With PET-OMat, on slabs that it relaxed and DFT didn't, we obtain for Zr2N2Te (space group P-3m1) a weighted surface energy of the Wulff shape (slabs relaxed by MLIP only) of 0.60 J m⁻², a Wulff area fraction of the predominant crystal form, from slabs optimized solely with a machine-learned interatomic potential of 42 %, a Wulff shape flatness (slabs relaxed with an MLIP only) of 1.51, a Wulff shape elongation (slabs relaxed with an MLIP only) of 1 and a sphericity Ψ of the Wulff construction from MLIP-relaxed slabs without DFT relaxation of 0.87.

With PET-OMat, on slabs that it relaxed and DFT didn't, we obtain for CsCl-type YZn a weighted surface energy of the Wulff shape (slabs relaxed by MLIP only) of 0.90 J m⁻², a Wulff area fraction of the predominant crystal form, from slabs optimized solely with a machine-learned interatomic potential of 93 %, a Wulff shape flatness (slabs relaxed with an MLIP only) of 1, a Wulff shape elongation (slabs relaxed with an MLIP only) of 1 and a sphericity Ψ of the Wulff construction from MLIP-relaxed slabs without DFT relaxation of 0.92.

With PET-OMat, on slabs that it relaxed and DFT didn't, we obtain for Y2B2Cl (space group P-6m2) (face: (0 0 1)) a weighted surface energy of the Wulff shape (slabs relaxed by MLIP only) of 0.32 J m⁻², a Wulff area fraction of the predominant crystal form, from slabs optimized solely with a machine-learned interatomic potential of 75 %, a Wulff shape flatness (slabs relaxed with an MLIP only) of 6.07, a Wulff shape elongation (slabs relaxed with an MLIP only) of 1, a sphericity Ψ of the Wulff construction from MLIP-relaxed slabs without DFT relaxation of 0.58 and a relative area of {001} on the equilibrium crystal shape (ECS), from slabs optimised with an ML interatomic potential alone of 75 %.

With PET-OMat, on slabs that it relaxed and DFT didn't, we obtain for TiSiS (space group P4/nmm) a weighted surface energy of the Wulff shape (slabs relaxed by MLIP only) of 0.54 J m⁻², a Wulff area fraction of the predominant crystal form, from slabs optimized solely with a machine-learned interatomic potential of 65 %, a Wulff shape flatness (slabs relaxed with an MLIP only) of 4.1, a Wulff shape elongation (slabs relaxed with an MLIP only) of 1 and a sphericity Ψ of the Wulff construction from MLIP-relaxed slabs without DFT relaxation of 0.67.

With PET-OMat, on slabs that it relaxed and DFT didn't, we obtain for Y2O3 (space group R-3c) a weighted surface energy of the Wulff shape (slabs relaxed by MLIP only) of 1.12 J m⁻², a Wulff area fraction of the predominant crystal form, from slabs optimized solely with a machine-learned interatomic potential of 61 %, a Wulff shape flatness (slabs relaxed with an MLIP only) of 1, a Wulff shape elongation (slabs relaxed with an MLIP only) of 1.02 and a sphericity Ψ of the Wulff construction from MLIP-relaxed slabs without DFT relaxation of 0.92.

Calculations on cubic BaSnO3 (space group Pm-3m) with PET-OMat, on slabs that it relaxed and DFT didn't yield a weighted surface energy of the Wulff shape (slabs relaxed by MLIP only) of 1.01 J m⁻², a Wulff area fraction of the predominant crystal form, from slabs optimized solely with a machine-learned interatomic potential of 46 %, a Wulff shape flatness (slabs relaxed with an MLIP only) of 1, a Wulff shape elongation (slabs relaxed with an MLIP only) of 1 and a sphericity Ψ of the Wulff construction from MLIP-relaxed slabs without DFT relaxation of 0.97.

With PET-OMat, on slabs that it relaxed and DFT didn't, we obtain for SrScGe (space group I4/mmm) a weighted surface energy of the Wulff shape (slabs relaxed by MLIP only) of 0.46 J m⁻², a Wulff area fraction of the predominant crystal form, from slabs optimized solely with a machine-learned interatomic potential of 58 %, a Wulff shape flatness (slabs relaxed with an MLIP only) of 2.8, a Wulff shape elongation (slabs relaxed with an MLIP only) of 1 and a sphericity Ψ of the Wulff construction from MLIP-relaxed slabs without DFT relaxation of 0.76.

With PET-OMat, on slabs that it relaxed and DFT didn't, we obtain for Sr2Zn2O2SeS (space group P3m1) a weighted surface energy of the Wulff shape (slabs relaxed by MLIP only) of 0.57 J m⁻², a Wulff area fraction of the predominant crystal form, from slabs optimized solely with a machine-learned interatomic potential of 59 %, a Wulff shape flatness (slabs relaxed with an MLIP only) of 1, a Wulff shape elongation (slabs relaxed with an MLIP only) of 2.22 and a sphericity Ψ of the Wulff construction from MLIP-relaxed slabs without DFT relaxation of 0.87.